DFT results

rock-salt MgO, (111) film at 0% biaxial strain, space group Fm-3m by r2SCAN+rVV10 (remark: not checked against measurements) -> average bond length at the Mg sites 2.093 angstrom, minimum bond length around Mg 2.093 angstrom, effective coordination number of Mg 6, maximum displacement of magnesium atoms from their ideal sites 0.00 angstrom, maximum displacement of oxygen atoms from their ideal sites 0.00 angstrom